DFT results

At the LAK level, carbon on the oxygen site in an amorphous HfO₂/amorphous SiO₂ stack between TiN(001) electrodes with 1.7 excess oxygen atoms per nm² (in the electrode's outer plane at interface 2 (with the amorphous SiO2), at a site bonded to 1 Si + 1 Ti, 8.6×10¹³ per cm²) (remark: one site in one model; the defect moves or rebonds away from this site; includes a wider rearrangement of the stack; not checked against measurements) shows a formation energy for an electron chemical potential equal to the electrode Fermi level, using graphite and gas-phase O₂ molecules as references of 6.75 eV. According to HSE06, a Ti vacancy in a stack of amorphous HfO2 between TiN(001) electrodes with 5.2 more O per nm² (depth in electrode 4.3 Å (from interface 1), coordination 6 N, sheet density 8.6×10¹³ cm⁻²) (remark: one site in one model; a hybrid's energy for a metal is a doubtful reference; not checked against measurements) has an E_f(EF = EF,electrode) relative to hcp Ti of 3.04 eV. At the LAK level, Al on N's site in a stack of amorphous Ta2O5 between TiN(001) electrodes with 5.2 more O per nm² (1.5 Å from the electrode's outer plane at interface 1, at a site bonded to 5 Ti, 8.6×10¹³ per cm²) (remark: one site in one model; the defect moves or rebonds away from this site; includes a wider rearrangement of the stack; not checked against measurements) shows a formation energy at the electrode's Fermi level (against fcc Al and N2 molecules) of 2.49 eV.